{"formula": "tetragonal spinel CuCr2O4", "xc": "Boltzmann equation in r²SCAN+U", "remark": "without scattering by spins", "κL,max/κL,min at 300 K from the r²SCAN+U phonon BTE": 1.15, "lattice thermal conductivity along the least conductive direction at 300 K (BTE, r2SCAN+U) [W/m·K]": 6.02, "Tr(κph)/3 at 300 K from the phonon Boltzmann equation at the r2SCAN+U level [W/m·K]": 6.64, "average lattice thermal conductivity at 300 K for a grain size of 50 nm (r2SCAN+U) [W/m·K]": 3.9}
{"formula": "Ni4B2S6O25", "sg": "P-3", "xc": "Boltzmann equation in r²SCAN+U", "remark": "without scattering by spins", "κL,max/κL,min at 300 K from the r²SCAN+U phonon BTE": 1.00, "lattice thermal conductivity along the least conductive direction at 300 K (BTE, r2SCAN+U) [W/m·K]": 4.19, "κl,avg at T = 300 K from r²SCAN+U [W/m·K]": 4.19}
{"formula": "MnSeO3", "sg": "Pnma", "xc": "Boltzmann equation in r²SCAN+U", "remark": "without scattering by spins", "κL,max/κL,min at 300 K from the r²SCAN+U phonon BTE": 1.06, "lattice thermal conductivity along the least conductive direction at 300 K (BTE, r2SCAN+U) [W/m·K]": 3.46, "κl,avg at T = 300 K from r²SCAN+U [W/m·K]": 3.57}
{"formula": "Cr5(PO4)4", "sg": "P-1", "xc": "Boltzmann equation in r²SCAN+U", "remark": "without scattering by spins", "κL,max/κL,min at 300 K from the r²SCAN+U phonon BTE": 1.40, "lattice thermal conductivity along the least conductive direction at 300 K (BTE, r2SCAN+U) [W/m·K]": 2.94, "κl,avg at T = 300 K from r²SCAN+U [W/m·K]": 3.60}